Q: What does r2SCAN give for Sc5ZrAg4 in P4/mmm, #123?
A: The real part of the dielectric function at 633 nm is -2.9 and the imaginary part of the dielectric function at 633 nm is 9.7.

Q: What does r2SCAN+rVV10 give for B2 SnTe?
A: The real part of the dielectric function at 633 nm is 14 and the imaginary part of the dielectric function at 633 nm is 16.

Task: estimate the r2SCAN+rVV10 result for AgSnSb2Te4 in P2/m, #10.
Answer: real part of the dielectric function at 633 nm -19 and imaginary part of the dielectric function at 633 nm 40

Task: estimate the r2SCAN result for Sr2Ag6P5 in I4/mmm.
Answer: real part of the dielectric function at 633 nm 5.4 and imaginary part of the dielectric function at 633 nm 8.5

Task: estimate the r2SCAN+rVV10 result for La4PS3 in I4/mmm.
Answer: real part of the dielectric function at 633 nm 0.34 and imaginary part of the dielectric function at 633 nm 1.5

Q: What does r2SCAN give for CoPdGa2 in P4/mmm?
A: The real part of the dielectric function at 633 nm is 2.3 and the imaginary part of the dielectric function at 633 nm is 10.

Task: estimate the r2SCAN result for Mg2NiRhGe2 in Ibam, #72.
Answer: real part of the dielectric function at 633 nm -1.1 and imaginary part of the dielectric function at 633 nm 13

Q: What does r2SCAN give for TaRhPt in Imm2, #44?
A: The real part of the dielectric function at 633 nm is 6.9 and the imaginary part of the dielectric function at 633 nm is 19.